Crystal & Case & Theory & Remark & Result \\
\hline
amorphous Si3N4 with 4.3 NH2 and 4.3 NH per nm² & reaction N-H* + PCl3 → N-PCl2* + HCl, 1.16 nm² cell & optB88-vdW//r2SCAN+rVV10 & r2SCAN+rVV10 missed its lab check on barriers; its edge-sharing tetrahedra may be unusually reactive; one patch of a glass that a learned potential made; the adsorbed molecule has a nearly broken bond; the slab has a lower form & activation barrier (from the adsorbed state) 0.41 eV \\
clean (001) surface of silicon with 2×1 periodicity & reaction SiCl2(g) → SiCl2* (addition to dangling bonds; the Si atom bridges the two sites) at neighbouring atoms of two dimers in one row (bare Ge and bare Ge), 2.36 nm² surface cell & r2SCAN+rVV10 & this method missed its lab check on barriers; a state with two lone dangling bonds may have a lower, spin-polarized form; no saddle was found & activation barrier (from the start of the path) 0.00 eV \\
a-SiO$_2$ (4.1 OH/nm²) & etch step (*O)SiCl3 + HF(g) → *OH + SiCl3F(g) (HF breaking the last Si-O back bond; once the site has reacted with 2 HCl), at the Si atom initially bonded to one O (1.61 Å) and three Cl (2.01, 2.03, 2.04 Å), 1.61 Å bond cleaved, 1.45 nm² surface cell & HSE06-D3(BJ)//r2SCAN+rVV10 & r2SCAN+rVV10 missed its lab check on barriers; one patch of a glass that a learned potential made; one site of one small amorphous model; the surface is metastable, as it has a lower form & activation barrier (from the adsorbed state) 1.49 eV; transition-state energy (relative to the separated reactants) 0.89 eV; reverse barrier (from the adsorbed products) 1.21 eV \\
bare RuO$_2$(110) surface & etch step HCl(g) → Cl (on 1 Ru) + H (on 1 O) (HCl splitting its H-Cl bond, starting over Ru and O), 1.18 nm² surface cell & r2SCAN+rVV10 & not checked against measurements; no saddle was found; r2SCAN+rVV10's magnetism here may be an artefact & activation barrier (from the start of the path) 0.00 eV \\